A surface Zr atom (bonded to 6 O, and to O of the adsorbate; 1.3 Å below the adsorbate-free surface's top heavy atom) beside reacted SOCl2 (split into OS (on O and Zr), HCl (with H from the slab, on Zr) and Cl (on Zr)) on hydroxylated monoclinic ZrO2(-111), with 4.5 bridging OH per nm² (coverage 0.75 per nm²) was studied in r²SCAN ΔSCF on r²SCAN+rVV10 geometries (remark: its lab check passed, but had no case like this; other products may be lower; less sure for a transition metal in a compound), where its ΔBE(Zr 3d5/2) vs. the substrate peak equals 0.34 eV, its Zr 3d5/2 core-level shift excluding final-state screening, relative to the same line of the substrate equals 0.21 eV and its final-state contribution to the Zr 3d5/2 core-level shift relative to the substrate peak equals 0.13 eV.